crystal & space group & method & result \\
\hline
LuCd2SbO6 & R3 & r2SCAN & nearest neighbours (Sb–O) 1.98 Å; nearest neighbours (Lu–O) 2.17 Å; nearest neighbours (Cd–O) 2.21 Å \\
Bi2PdIrO8 & P2/m & r2SCAN & states at the Fermi level per eV per atom of its element (Bi 6s) 0.18; states at the Fermi level per eV per atom of its element (Bi 6p) 0.040; states at the Fermi level per eV per atom of its element (Pd 4d) 0.44; states at the Fermi level per eV per atom of its element (Ir 5d) 0.34; states at the Fermi level per eV per atom of its element (O 2p) 0.20 \\
RbTl$_{2}$GeS$_{3}$ & C2/m, no. 12 & r2SCAN+rVV10 & electron density of states mass 1.1 m_e; effective density of conduction states at 300 K 2.8e+19 per cm³; distance to the next conduction band 0.41 eV; hole mass 1.6 m_e; hole density of states mass 3.7 m_e; effective density of valence states at 300 K 1.8e+20 per cm³ \\
LiCaPb & P-6m2, no. 187 & r2SCAN & mean Bader charge (Li) 0.85 e; mean Bader charge (Ca) 1.33 e; mean Bader charge (Pb) -2.18 e \\
Ba$_{3}$Pd$_{4}$Bi$_{2}$As$_{2}$ & P-3m1, no. 164 & r2SCAN+rVV10 & field gradient Vzz (Bi) -15.4 ×10²¹ V/m²; field gradient's asymmetry (Bi) 0.00; quadrupole coupling size (Bi) 158 MHz; highest NQR line (Bi) 26.3 MHz; field gradient Vzz (As) -12.2 ×10²¹ V/m²; field gradient's asymmetry (As) 0.00 \\
Rb3ScSi2O7 & P63/mmc & r2SCAN & energy of formation -2.9 eV/atom \\
Sr$_{2}$NiCu$_{3}$Sn$_{4}$ & P-4m2, no. 115 & r2SCAN & nearest neighbours (Cu–Sn) 2.58 Å; nearest neighbours (Ni–Sn) 2.58 Å; nearest neighbours (Sr–Ni) 3.41 Å \\
Sr2YNi9 & R-3m & r2SCAN & volume 15 Å³/atom \\
Hg$_{3}$TeS$_{2}$F$_{6}$ & P-3m1, no. 164 & r2SCAN+rVV10 & field gradient Vzz (Te) 1.24 ×10²¹ V/m²; field gradient's asymmetry (Te) 0.00; field gradient Vzz (S) -11.1 ×10²¹ V/m²; field gradient's asymmetry (S) 0.00; quadrupole coupling size (S) 18.6 MHz; highest NQR line (S) 9.31 MHz \\
LaCo$_{2}$Ga$_{2}$B & P4/mmm, no. 123 & r2SCAN & unscreened plasma energy of free electrons 3.34 eV; least unscreened plasma energy over polarisations 2.60 eV; lowest plasmon 14.44 eV; sunlight absorbed by an opaque piece 50 %; daylight through a 10 nm film 28 %; width of hyperbolic range 0.00 eV \\
Cs2LiSbCl6 & Fm-3m & r2SCAN+rVV10 & band centre from the valence band top (filled shells, Cl 3p) -2.30 eV \\
Bi$_{2}$MgCrO$_{6}$ & P-1, no. 2 & r2SCAN+U & field gradient Vzz (Bi) -13.6 ×10²¹ V/m²; field gradient's asymmetry (Bi) 0.16; quadrupole coupling size (Bi) 139 MHz; highest NQR line (Bi) 23.1 MHz; field gradient Vzz (Mg) -0.63 ×10²¹ V/m²; field gradient's asymmetry (Mg) 0.54 \\
Sc$_{8}$Ge$_{3}$Te$_{4}$Se & R-3m, no. 166 & r2SCAN & colour CIELAB (L*) 68; colour CIELAB (a*) 5; colour CIELAB (b*) 1; colour CIELAB (C*) 5 \\
La$_{8}$CoIrPt$_{2}$ & P2/m, no. 10 & r2SCAN & plasma frequency 2.46 eV; rms Fermi velocity 3.32 ×10⁵ m/s; resistivity times mean free path 29.1 ×10⁻¹⁶ Ω m²; lowest plasma frequency 2.07 eV; highest plasma frequency 3.07 eV; resistivity times mean free path along best axis 19.2 ×10⁻¹⁶ Ω m² \\
CaMg$_{8}$Rh$_{4}$ & I4/mmm, no. 139 & r2SCAN & energy of formation -0.4 eV/atom \\
U$_{2}$PuO$_{6}$ & Immm, no. 71 & r2SCAN+U & net moment 0.9 μB/atom \\